formula & case & functional & mean length of its Hf-O bonds to the surface (before the kick) [Å] & mean length of its F-Hf bonds to the surface (before the kick) [Å] & mean Hf-F bond length within the group (before the kick) [Å] & total Bader charge of the group (before the kick) [e] & Bader charge of the kicked Hf (before the kick) [e] & mean Bader charge of the Hf bonded to it (before the kick) [e] \\
\hline
monoclinic HfO$_{2}$(001) after fluorination, with 7.6 bridging F per nm² & recoil ejection of HfF2 from the surface, HfF$_{2}$ kicked as a unit along the outward surface normal, shared ligands included, bound by 4 Hf-O and 2 F-Hf bonds, Hf 1.13 Å below the topmost atom, 1.06 nm² supercell, T = 0 K & r²SCAN & 2.05 & 2.12 & 2.10 & 1.14 & 2.63 & 2.66 \\